LaPdPb2Si (I4mm), lattice parameters set to LaPdGe2Si values by DFT (PBEsol) -> lowest zone-center optical phonon frequency (negative if imaginary) 87.39 cm⁻¹
MgNi3Ag2 (P-3m1) by DFT (PBEsol) (remark: without LO-TO splitting) -> top zone-centre optical mode 296 cm⁻¹
Sn5SSe2Te2 (R3m) by PET-OMAD-S (machine-learned potential) (remark: without LO-TO splitting) -> top zone-centre optical mode 188 cm⁻¹
MgRh5 (P-62m), +2% biaxial strain in the (0001) plane, other dimensions held by HSE06 hybrid DFT -> computed band-gap energy 0.00 eV
ScW5 (Cmmm) by HSE06 hybrid DFT (remark: without LO-TO splitting) -> top zone-centre optical mode 307 cm⁻¹
Pb2AlTaO6 (Fm-3m), -3% isotropic strain within the (001) plane by DFT-LDA -> E(ε) − E(0) 25.44 meV atom⁻¹, direction-averaged in-plane stress σip (positive for tension) -12.16 GPa
CoI3 (R-3), at 1.5 GPa by r2SCAN+rVV10 (remark: without LO-TO splitting) -> top zone-centre optical mode 253 cm⁻¹
FePdPt2 (P4/mmm) by LAK -> net magnetization 1.20 μ_B/atom
CsNa2RhCl6 (R-3) by DFT (PBEsol) -> ε(0) 5.1
Zr3AlC2 MAX phase (P63/mmc) by HISS -> near-Fermi-level density of states (DOS, window half-width ≈ 0.4 eV) 0.203 states/eV per atom
MgAl2Se4 (P-42m) by rev-vdW-DF2 -> CBM effective mass 0.21 m0
Tl2CdZnF6 (Fm-3m), lattice parameters set to Cs2CdZnF6 values by HSE06 hybrid DFT (remark: without LO-TO splitting) -> top zone-centre optical mode 442 cm⁻¹
TiZnAl (Immm) by PBEsol+DMFT -> largest paramagnetic-state d-shell local moment at long times 0.142 Bohr magnetons, largest instantaneous d-electron local moment 1.709 Bohr magnetons, quasiparticle mass enhancement 1.203
Pb3SnS4 (R-3m), +1.2% isotropic strain within the (0001) plane by DFT (PBEsol) -> lowest zone-center optical phonon frequency (negative if imaginary) 30.25 cm⁻¹
wolframite-type MgMoO4 by TM -> CBM effective mass 1.66 m0
CdPt5P (P4/mmm) by DFT-LDA -> E_form -0.35 eV per atom
W (Pm-3n), +2.4% biaxial strain in the (110) plane by HSE06 hybrid DFT (remark: without LO-TO splitting) -> top zone-centre optical mode 239 cm⁻¹
HfMoSi2C4 (P3m1), +2% biaxial (0001) strain at constant perpendicular cell length by r2SCAN+SOC -> E(ε) − E(0) 13.89 meV atom⁻¹, direction-averaged in-plane stress σip (positive for tension) 8.621 GPa
Sr2AgCuO4 (C2/m) by HSE12 -> computed smallest direct gap 1.981 eV
MgBiSbF12 (P1), +1.5% biaxial strain in the (001) plane by r2SCAN+rVV10 -> computed band-gap energy 3.53 eV
CoB2O4 (C2/c) by PBEsol+SOC (remark: not the ground state) -> net magnetization 0.43 μ_B/atom
Ti2V3Pd (R-3m) by DFT (PBEsol) (remark: without LO-TO splitting) -> top zone-centre optical mode 377 cm⁻¹
CaAu2AgZn2 (P-3m1) by MACE-MPA-0 (machine-learned potential) -> lowest zone-center optical phonon frequency (negative if imaginary) 50.02 cm⁻¹
CsRbMg2Bi2 (P4mm) by DFT (PBEsol) -> c13 10.55 GPa, c33 23.29 GPa, c44 7.26 GPa, νH 0.243, longitudinal sound velocity vl (polycrystalline) 2.508 km s⁻¹, isotropic aggregate VS 1.460 km s⁻¹